SnNiLa2O6 [P4/mmm, tetragonal], at 6 GPa by PBE → magnetization M 0.11 μB per atom
Al2GaAs3 [P3m1, trigonal] by GW (G0W0 from PBE) → calculated smallest valence-to-conduction band gap at the same k-point 1.913 eV